First-principles data

compound  case  theory  remark  result
gaseous NiCpH  name: (cyclopentadienyl)hydridonickel  G0W0@ωB97X-D3(BJ)//ωB97X-D3(BJ)  not checked against measurements  binding energy of occupied level 13 (counted from the highest, with levels of like energy grouped) 13.5 eV; binding energy of occupied level 14 (counted from the highest, with levels of like energy grouped) 13.5 eV; binding energy of occupied level 15 (counted from the highest, with levels of like energy grouped) 13.6 eV; binding energy of occupied level 16 (counted from the highest, with levels of like energy grouped) 14.1 eV; binding energy of occupied level 17 (counted from the highest, with levels of like energy grouped) 14.1 eV; binding energy of occupied level 18 (counted from the highest, with levels of like energy grouped) 14.1 eV
gaseous MnI3  name: manganese triiodide  G0W0@ωB97X-D3(BJ)//ωB97X-D3(BJ)  not checked against measurements; spin-contaminated  binding energy of occupied level 13 (counted from the highest, with levels of like energy grouped) 11.7 eV; binding energy of occupied level 14 (counted from the highest, with levels of like energy grouped) 12.1 eV; binding energy of occupied level 15 (counted from the highest, with levels of like energy grouped) 12.9 eV; binding energy of occupied level 16 (counted from the highest, with levels of like energy grouped) 13.6 eV; binding energy of occupied level 17 (counted from the highest, with levels of like energy grouped) 13.6 eV; binding energy of occupied level 18 (counted from the highest, with levels of like energy grouped) 20.4 eV
gaseous Fe(C4H6)(CO)3  name: (butadiene)tricarbonyliron  G0W0@ωB97X-D3(BJ)//ωB97X-D3(BJ)  not checked against measurements  binding energy of occupied level 13 (counted from the highest, with levels of like energy grouped) 15.6 eV; binding energy of occupied level 14 (counted from the highest, with levels of like energy grouped) 15.9 eV; binding energy of occupied level 15 (counted from the highest, with levels of like energy grouped) 16.4 eV; binding energy of occupied level 16 (counted from the highest, with levels of like energy grouped) 17.2 eV; binding energy of occupied level 17 (counted from the highest, with levels of like energy grouped) 18.0 eV; binding energy of occupied level 18 (counted from the highest, with levels of like energy grouped) 18.7 eV
gaseous ScEt2(OH)  name: diethyl(hydroxo)scandium  G0W0@ωB97X-D3(BJ)//ωB97X-D3(BJ)  not checked against measurements  binding energy of occupied level 13 (counted from the highest, with levels of like energy grouped) 37.8 eV
gaseous Mo(MeCp)(CO)(NO)  name: carbonyl(methylcyclopentadienyl)(nitrosyl)molybdenum  G0W0@ωB97X-D3(BJ)//ωB97X-D3(BJ)  not checked against measurements  binding energy of occupied level 13 (counted from the highest, with levels of like energy grouped) 15.8 eV; binding energy of occupied level 14 (counted from the highest, with levels of like energy grouped) 17.2 eV; binding energy of occupied level 15 (counted from the highest, with levels of like energy grouped) 17.9 eV; binding energy of occupied level 16 (counted from the highest, with levels of like energy grouped) 18.1 eV; binding energy of occupied level 17 (counted from the highest, with levels of like energy grouped) 18.5 eV; binding energy of occupied level 18 (counted from the highest, with levels of like energy grouped) 20.6 eV
gaseous c-C4F6  name: hexafluorocyclobutene  G0W0@ωB97X-D3(BJ)//ωB97X-D3(BJ)  not checked against measurements  binding energy of occupied level 13 (counted from the highest, with levels of like energy grouped) 20.4 eV; binding energy of occupied level 14 (counted from the highest, with levels of like energy grouped) 20.4 eV; binding energy of occupied level 15 (counted from the highest, with levels of like energy grouped) 21.5 eV; binding energy of occupied level 16 (counted from the highest, with levels of like energy grouped) 23.7 eV; binding energy of occupied level 17 (counted from the highest, with levels of like energy grouped) 29.5 eV; binding energy of occupied level 18 (counted from the highest, with levels of like energy grouped) 38.4 eV
gaseous Co(NH2)2  name: diamidocobalt  G0W0@ωB97X-D3(BJ)//ωB97X-D3(BJ)  not checked against measurements  binding energy of occupied level 13 (counted from the highest, with levels of like energy grouped) 14.0 eV; binding energy of occupied level 14 (counted from the highest, with levels of like energy grouped) 14.9 eV; binding energy of occupied level 15 (counted from the highest, with levels of like energy grouped) 15.6 eV; binding energy of occupied level 16 (counted from the highest, with levels of like energy grouped) 15.7 eV; binding energy of occupied level 17 (counted from the highest, with levels of like energy grouped) 15.8 eV; binding energy of occupied level 18 (counted from the highest, with levels of like energy grouped) 25.4 eV
gaseous BF3(NHMe2)  name: (dimethylamine)trifluoroboron  G0W0@ωB97X-D3(BJ)//ωB97X-D3(BJ)  -  binding energy of occupied level 13 (counted from the highest, with levels of like energy grouped) 18.6 eV; binding energy of occupied level 14 (counted from the highest, with levels of like energy grouped) 19.5 eV
gaseous CoI3  name: cobalt triiodide  G0W0@ωB97X-D3(BJ)//ωB97X-D3(BJ)  not checked against measurements  binding energy of occupied level 13 (counted from the highest, with levels of like energy grouped) 12.5 eV; binding energy of occupied level 14 (counted from the highest, with levels of like energy grouped) 14.1 eV; binding energy of occupied level 15 (counted from the highest, with levels of like energy grouped) 14.8 eV; binding energy of occupied level 16 (counted from the highest, with levels of like energy grouped) 20.9 eV; binding energy of occupied level 17 (counted from the highest, with levels of like energy grouped) 21.3 eV; binding energy of occupied level 18 (counted from the highest, with levels of like energy grouped) 21.4 eV
gaseous Ti(OEt)2  name: diethoxotitanium  G0W0@ωB97X-D3(BJ)//ωB97X-D3(BJ)  not checked against measurements  binding energy of occupied level 13 (counted from the highest, with levels of like energy grouped) 19.9 eV; binding energy of occupied level 14 (counted from the highest, with levels of like energy grouped) 20.1 eV; binding energy of occupied level 15 (counted from the highest, with levels of like energy grouped) 23.7 eV; binding energy of occupied level 16 (counted from the highest, with levels of like energy grouped) 29.7 eV
gaseous Ge(SMe)4  name: tetrakis(methanethiolato)germane  G0W0@ωB97X-D3(BJ)//ωB97X-D3(BJ)  not checked against measurements  binding energy of occupied level 13 (counted from the highest, with levels of like energy grouped) 20.1 eV; binding energy of occupied level 14 (counted from the highest, with levels of like energy grouped) 21.3 eV; binding energy of occupied level 15 (counted from the highest, with levels of like energy grouped) 24.1 eV; binding energy of occupied level 16 (counted from the highest, with levels of like energy grouped) 24.6 eV
gaseous RuF2(CO)  name: carbonyldifluororuthenium  G0W0@ωB97X-D3(BJ)//ωB97X-D3(BJ)  not checked against measurements  binding energy of occupied level 13 (counted from the highest, with levels of like energy grouped) 15.9 eV; binding energy of occupied level 14 (counted from the highest, with levels of like energy grouped) 17.0 eV; binding energy of occupied level 15 (counted from the highest, with levels of like energy grouped) 17.1 eV; binding energy of occupied level 16 (counted from the highest, with levels of like energy grouped) 20.0 eV; binding energy of occupied level 17 (counted from the highest, with levels of like energy grouped) 34.7 eV; binding energy of occupied level 18 (counted from the highest, with levels of like energy grouped) 35.8 eV
gaseous GaMe(SMe)  name: (methanethiolato)(methyl)gallium  G0W0@ωB97X-D3(BJ)//ωB97X-D3(BJ)  not checked against measurements  binding energy of occupied level 13 (counted from the highest, with levels of like energy grouped) 24.0 eV; binding energy of occupied level 14 (counted from the highest, with levels of like energy grouped) 25.9 eV; binding energy of occupied level 15 (counted from the highest, with levels of like energy grouped) 25.9 eV
gaseous Mo(NtBu)2H2  name: bis(tert-butylimido)dihydridomolybdenum  G0W0@ωB97X-D3(BJ)//ωB97X-D3(BJ)  not checked against measurements  binding energy of occupied level 13 (counted from the highest, with levels of like energy grouped) 15.5 eV; binding energy of occupied level 14 (counted from the highest, with levels of like energy grouped) 15.7 eV; binding energy of occupied level 15 (counted from the highest, with levels of like energy grouped) 17.8 eV; binding energy of occupied level 16 (counted from the highest, with levels of like energy grouped) 22.5 eV; binding energy of occupied level 17 (counted from the highest, with levels of like energy grouped) 22.9 eV; binding energy of occupied level 18 (counted from the highest, with levels of like energy grouped) 26.8 eV
gaseous Ge(allyl)Cl3  name: (allyl)trichlorogermane  G0W0@ωB97X-D3(BJ)//ωB97X-D3(BJ)  not checked against measurements  binding energy of occupied level 13 (counted from the highest, with levels of like energy grouped) 22.9 eV; binding energy of occupied level 14 (counted from the highest, with levels of like energy grouped) 25.0 eV; binding energy of occupied level 15 (counted from the highest, with levels of like energy grouped) 25.5 eV; binding energy of occupied level 16 (counted from the highest, with levels of like energy grouped) 26.3 eV
gaseous RuMe(CO)2  name: dicarbonyl(methyl)ruthenium  G0W0@ωB97X-D3(BJ)//ωB97X-D3(BJ)  not checked against measurements  binding energy of occupied level 13 (counted from the highest, with levels of like energy grouped) 34.6 eV
gaseous PdCl2(PMe3)  name: dichloro(trimethylphosphine)palladium  G0W0@ωB97X-D3(BJ)//ωB97X-D3(BJ)  not checked against measurements  binding energy of occupied level 13 (counted from the highest, with levels of like energy grouped) 14.7 eV; binding energy of occupied level 14 (counted from the highest, with levels of like energy grouped) 15.3 eV; binding energy of occupied level 15 (counted from the highest, with levels of like energy grouped) 16.0 eV; binding energy of occupied level 16 (counted from the highest, with levels of like energy grouped) 16.5 eV; binding energy of occupied level 17 (counted from the highest, with levels of like energy grouped) 19.2 eV; binding energy of occupied level 18 (counted from the highest, with levels of like energy grouped) 23.3 eV
gaseous MoClI  name: chloroiodomolybdenum  G0W0@ωB97X-D3(BJ)//ωB97X-D3(BJ)  not checked against measurements  binding energy of occupied level 13 (counted from the highest, with levels of like energy grouped) 13.2 eV; binding energy of occupied level 14 (counted from the highest, with levels of like energy grouped) 20.7 eV; binding energy of occupied level 15 (counted from the highest, with levels of like energy grouped) 24.4 eV
gaseous NSi2H6  name: disilylaminyl radical  G0W0@ωB97X-D3(BJ)//ωB97X-D3(BJ)  not checked against measurements  binding energy of occupied level 13 (counted from the highest, with levels of like energy grouped) 18.8 eV; binding energy of occupied level 14 (counted from the highest, with levels of like energy grouped) 24.7 eV; binding energy of occupied level 15 (counted from the highest, with levels of like energy grouped) 26.1 eV
gaseous InMe(acac)  name: (acetylacetonato)(methyl)indium  G0W0@ωB97X-D3(BJ)//ωB97X-D3(BJ)  not checked against measurements  binding energy of occupied level 13 (counted from the highest, with levels of like energy grouped) 14.3 eV; binding energy of occupied level 14 (counted from the highest, with levels of like energy grouped) 14.7 eV; binding energy of occupied level 15 (counted from the highest, with levels of like energy grouped) 15.1 eV; binding energy of occupied level 16 (counted from the highest, with levels of like energy grouped) 16.2 eV; binding energy of occupied level 17 (counted from the highest, with levels of like energy grouped) 16.2 eV; binding energy of occupied level 18 (counted from the highest, with levels of like energy grouped) 17.8 eV
gaseous Mn(allyl)2  name: bis(allyl)manganese  G0W0@ωB97X-D3(BJ)//ωB97X-D3(BJ)  not checked against measurements; a ground state's spin is unsure  binding energy of occupied level 13 (counted from the highest, with levels of like energy grouped) 12.9 eV; binding energy of occupied level 14 (counted from the highest, with levels of like energy grouped) 13.0 eV; binding energy of occupied level 15 (counted from the highest, with levels of like energy grouped) 13.0 eV; binding energy of occupied level 16 (counted from the highest, with levels of like energy grouped) 13.2 eV; binding energy of occupied level 17 (counted from the highest, with levels of like energy grouped) 13.3 eV; binding energy of occupied level 18 (counted from the highest, with levels of like energy grouped) 13.4 eV
gaseous NbPhCl4  name: tetrachloro(phenyl)niobium  G0W0@ωB97X-D3(BJ)//ωB97X-D3(BJ)  not checked against measurements  binding energy of occupied level 13 (counted from the highest, with levels of like energy grouped) 14.0 eV; binding energy of occupied level 14 (counted from the highest, with levels of like energy grouped) 14.9 eV; binding energy of occupied level 15 (counted from the highest, with levels of like energy grouped) 15.4 eV; binding energy of occupied level 16 (counted from the highest, with levels of like energy grouped) 15.9 eV; binding energy of occupied level 17 (counted from the highest, with levels of like energy grouped) 17.6 eV; binding energy of occupied level 18 (counted from the highest, with levels of like energy grouped) 19.9 eV
gaseous TiCpMe3  name: (cyclopentadienyl)trimethyltitanium  G0W0@ωB97X-D3(BJ)//ωB97X-D3(BJ)  not checked against measurements  binding energy of occupied level 13 (counted from the highest, with levels of like energy grouped) 27.3 eV
gaseous TaCl4(NC4H8)  name: tetrachloro(pyrrolidino)tantalum  G0W0@ωB97X-D3(BJ)//ωB97X-D3(BJ)  not checked against measurements  binding energy of occupied level 13 (counted from the highest, with levels of like energy grouped) 13.6 eV; binding energy of occupied level 14 (counted from the highest, with levels of like energy grouped) 14.1 eV; binding energy of occupied level 15 (counted from the highest, with levels of like energy grouped) 14.4 eV; binding energy of occupied level 16 (counted from the highest, with levels of like energy grouped) 15.1 eV; binding energy of occupied level 17 (counted from the highest, with levels of like energy grouped) 15.6 eV; binding energy of occupied level 18 (counted from the highest, with levels of like energy grouped) 17.4 eV